Simulation summary

Compound	Space group	System	Theory	Remark	Result	measured
LaAgO3	Pm-3m	-	DFT-r2SCAN	-	electronic DOS in a window of about ±0.2 eV centered on the Fermi energy 0.169 states/eV per atom	-
Cr6InSi	Pm-3	-	r2SCAN+rVV10	-	electronic DOS in a window of about ±0.2 eV centered on the Fermi energy 0.608 states/eV per atom	-
TiNi3	Pmmn	under an applied pressure of 15 GPa	DFT-r2SCAN	doubtful: the average over energy may be far from the value at the Fermi level itself, and can even change the other way	electronic DOS in a window of about ±0.2 eV centered on the Fermi energy 0.417 states/eV per atom	-
L21 TiFe2Ga	-	(001) in-plane biaxial strain of +1.5%	DFT-r2SCAN	doubtful: the cells may differ in a second way, such as a distortion that only some of them made, so their differences needn't come from the stated change	electronic DOS in a window of about ±0.2 eV centered on the Fermi energy 0.947 states/eV per atom	-
Nb2SSeTe2	P3m1	20% unlike-species pairs, P3m1 ordering	optPBE-vdW	-	electronic DOS in a window of about ±0.4 eV centered on the Fermi energy 0.747 states/eV per atom	-
AuAsS	Pca21	-	MS-PBEl	doubtful: it includes the strain energy of another functional's geometry	heat of formation -0.1 eV per atom	-
gamma-Ca2SiO4	Pnma	-	DFT-PBEsol	-	harmonic average of the effective mass of holes over crystal directions 3.557 m0	-
HfN	P63/mmc	initialized in the P63/mmc phase	DFT-r2SCAN	-	C33 580.0 GPa; C44 122.4 GPa; Hill-averaged Poisson ratio 0.248; polycrystalline longitudinal sound velocity 6.026 km/s; polycrystalline transverse sound velocity 3.486 km/s; Debye temperature from elastic constants 508.7 K	HfN (B1, Fm-3m): Debye temperature = 421 K (calorimetric, computed per mole of metal atoms only, low-temperature specific heat); HfN (cubic, Fm-3m): Poisson's ratio = 0.25